* GaIn3AsSb3 in #160: PET-OMat-S (machine-learned potential) (remark: without LO-TO splitting) highest phonon wavenumber at q = 0 (without LO–TO splitting) 196 cm⁻¹
* NiCo4Fe in #191: PBEsol+DMFT maximum long-time d-shell magnetic moment in the paramagnetic phase 2.219 Bohr magnetons, max. d-shell μ_inst 2.574 Bohr magnetons
* PtFe8Pd in #65: DFT-PBEsol net magnetic moment μ 2.02 μB/atom
* GaInNa2Te4 in #38: sX-LDA calculated band gap 0.76 eV
* La2GeBr2 in #164, shear strain of +2.25% between the [1-100] and [11-20] directions: r2SCAN+D3(BJ) E_strain 1.220 meV per atom, τ 0.530 GPa
* LiLuNiGe in F-43m: DFT-PBEsol conduction-band effective mass 0.56 mₑ
* Ti2NbSn in Cmcm: DFT-PBEsol density of electronic states g(E) within roughly 0.2 eV on either side of the Fermi level 0.912 states/eV per atom
* TiHfO4 in #65: DFT-PBEsol G_VRH 109.4 GPa, E_VRH 283.1 GPa, Poisson's ratio (Hill) 0.294, longitudinal acoustic velocity (polycrystalline average) 7.278 km/s, transverse acoustic velocity v_T in polycrystalline form 3.929 km/s
* SnSc6GeS4 in #12: AM05 density of electronic states g(E) within roughly 0.4 eV on either side of the Fermi level 0.551 states/eV per atom
* Ir4Mn5 in #139, at 12 GPa: DFT-PBEsol (remark: not the ground state) volume change -7.851 %
* CrZrSb in #62, under uniaxial strain of +1.6% in the [010] direction: DFT-HSE06 maximum local spin moment 3.672 Bohr magnetons
* Cd2Pb3S5 in #139, (100) plane strained biaxially by -1.5%: DFT-PBEsol mean atomic volume 23.1 A^3/atom
* Ba4Fe in Pm-3m: MS-B86bl formation enthalpy 0.29 eV atom⁻¹
* Cd6S2Se3Te in Cm, -1.6% biaxial strain in the (001) plane: DFT-HSE06 unit-cell edge length a 15.76 Å, cell length b 4.266 Å, unit-cell edge length c 10.49 Å, ρ_calc 5.380 g/cm^3, mean NN distance 2.602 Å, minimum first-shell distance around Se 2.624 Å
* VSi2C3 in #36: TM net magnetic moment μ 0.16 μB/atom
* VNbO5 in #129, under uniaxial strain of +1% in the [001] direction: DFT-PBEsol reciprocal of the direction-averaged inverse hole effective mass 2.077 mₑ